First-principles data

When Ba$_{4}$Mn$_{4}$(P$_{2}$NO$_{6}$)(P$_{2}$O$_{7}$)$_{3}$ (space group P1) is calculated with r2SCAN+U, the mean atomic volume is 13.2 Å^3/atom.
When VWC (space group Pna2$_{1}$) is calculated with r2SCAN, the mean atomic volume is 11.6 Å^3/atom.
When CH$_{4}$ (space group I-42m) is calculated with r2SCAN+rVV10, the mean atomic volume is 8.7 Å^3/atom.
We ran r2SCANh on NaAcMg$_{4}$Zn$_{12}$N$_{12}$ (space group P312) and found that its mean atomic volume is 11.7 Å^3/atom.
We ran r2SCAN on Nb$_{2}$RuPt (space group P4/mmm) and found that its mean atomic volume is 15.9 Å^3/atom.
We ran r2SCAN on Cs$_{4}$MgI$_{6}$ (space group R-3c) and found that its mean atomic volume is 50.3 Å^3/atom.
When Zn$_{3}$Sc$_{3}$N$_{5}$ (space group P6$_{3}$/mmc) is calculated with r2SCAN, the mean atomic volume is 11.4 Å^3/atom.
When Cs$_{2}$NaSb (space group P6$_{3}$/mmc) is calculated with HSE06+D3, the mean atomic volume is 41.7 Å^3/atom.
When KRhSe$_{2}$ (space group R-3m) is calculated with r2SCAN+rVV10, the mean atomic volume is 22.5 Å^3/atom.
We ran r2SCAN on Nb$_{4}$Al$_{4}$Si$_{4}$C$_{11}$ (space group R-3m) and found that its mean atomic volume is 11.0 Å^3/atom.
When Pa3Si (space group I4/mmm) is calculated with r2SCAN, the mean atomic volume is 21.7 Å^3/atom.
We ran r2SCAN on Sc2CO (space group I41/amd) and found that its mean atomic volume is 11.9 Å^3/atom.
We ran r2SCAN+U on Li$_{2}$GaTi$_{2}$IrO$_{8}$ (space group P2$_{1}$2$_{1}$2$_{1}$) and found that its mean atomic volume is 10.2 Å^3/atom.
When TlCuZn7Be7S16 (space group R3m) is calculated with r2SCAN, the mean atomic volume is 17.6 Å^3/atom.
We ran LDA on Mg2MoB4 (space group R-3m) and found that its mean atomic volume is 10.4 Å^3/atom.
We ran r2SCAN on ScTi$_{4}$N$_{4}$ (space group I4/m) and found that its mean atomic volume is 10.9 Å^3/atom.